Simulation summary

Q: What does DFT-r2SCAN give for RhPTe (Pca2₁, #29)?
A: The electron mass (along a) is 0.97 m_e, the electron mass (along b) is 1.2 m_e and the electron mass (along c) is 1.2 m_e.

Task: estimate the DFT-r2SCAN result for Rb₄PaF₁₀ (C2/m, #12).
Answer: electron mass (along b) 4.2 m_e

Task: estimate the r²SCAN+U result for FeCmO₃ (Pnma, #62).
Answer: electron mass (along a) 4.3 m_e, electron mass (along b) 14 m_e and electron mass (along c) 20 m_e

Task: estimate the DFT-r2SCAN result for Cs₂KRuO₄ (I4̄, #82).
Answer: electron mass (in the ab plane) 20 m_e and electron mass (along c) 18 m_e

Task: estimate the r²SCAN+rVV10 result for Tl₂Bi₂SnS₆ (P3̄1m, #162).
Answer: electron mass (in the ab plane) 0.45 m_e and electron mass (along c) 0.52 m_e

Task: estimate the r²SCAN+rVV10 result for C₁₃H₁₅NO₄S (P2₁, #4).
Answer: electron mass (along b) 2.1 m_e, electron mass (at 12° from [101]) 6.7 m_e and electron mass (at 16° from [10−1]) 42 m_e

Task: estimate the r²SCAN+rVV10 result for NaAgPuSe₃ (Cmcm, #63).
Answer: electron mass (along a) 3.6 m_e and electron mass (along c) 10 m_e

Task: estimate the r²SCAN+U result for La2Co2O7 (I-4).
Answer: electron mass (in the ab plane) 0.84 m_e and electron mass (along c) 7.2 m_e